Calculated properties

formula; symmetry; case; method; remark; A_iso(³¹P) [MHz]; anisotropic part of the ³¹P hyperfine tensor, (A∥ − a_iso)/2 [MHz]
zinc-blende GaP; F-43m; O on P's site, charge 0, spin 1/2, about C3v symmetry, nucleus: P with 4 Ga at 2.36 to 2.38 Å, 8.03 Å from the atom with the most spin, mean of 6 alike; r2SCAN on HSE06 geometries; the isotropic part lacks core polarization; 8.40; 0.81
ZB InP; -; P_i, charge +2, spin 1/2, about C3v symmetry, nucleus: P with 1 P at 2.34 Å and 4 In at 2.63 to 2.75 Å, 2.34 Å from the atom with the most spin, mean of 3 alike; HSE06; "this charge is never the stable one; the isotropic part lacks core polarization"; 60.1; 25.1